Simulation summary

PBEsol, fully quasi-harmonic run on hexagonal CaCuSb (P-62m, #189) finished: mean linear thermal expansion coefficient at 300 K (full QHA, PBEsol) = 25.4 10⁻⁶/K
r²SCAN+rVV10 run on tetragonal CaZnBr4 (I41/a, #88) finished: highest Γ-point phonon frequency without LO–TO splitting = 218 cm-1, position of the strongest Raman peak between 120 and 400 cm⁻¹ = 183 cm-1, Raman efficiency of the most intense line between 120 and 400 cm⁻¹ = 151.0 10⁻⁹ per cm and steradian, total Raman dS/dΩ (non-LO modes, 120–400 cm⁻¹) = 204.3 10⁻⁹ per cm and steradian, area fraction of the most intense Raman band in the 120–400 cm⁻¹ range among all bands above 50 cm⁻¹ (excluding longitudinal modes) = 38 %